Calculated properties

DFT-r2SCAN run on W3C2O2 (#166), (01-15) facet finished: electron work function = 5.45 eV
DFT-r2SCAN run on PdTl2In (#64) finished: D_calc = 10.71 g/cm^3, E_hull (compound itself excluded from the hull) = 94 meV atom⁻¹, cohesion energy = 2.86 eV per atom, DOS at E_F = 0.37 per eV per atom
r²SCAN+rVV10 run on Rb2HgI2Cl2 (P21/m), (10-1) surface finished: valence band maximum below the vacuum level = 5.86 eV
DFT-r2SCAN run on LaW2Si2C (#123) finished: specific surface energy of the easiest face in its most favourable termination = 0.75 J m⁻², Φ (lowest-energy face, lowest-energy termination) = 2.40 eV
DFT-r2SCAN run on BaGdO2F (#74) (remark: the magnetic order is undecided) finished: net magnetic moment μ = 0.00 μ_B/atom
DFT-r2SCAN run on CuSc15O24 (R-3) finished: cell volume per atom = 11.8 A^3/atom
DFT-r2SCAN run on NbW3Mo2 (#74), (001) facet finished: electron work function = 4.62 eV
DFT-r2SCAN run on CsRh2Al9 (#191) finished: cell volume per atom = 19.5 A^3/atom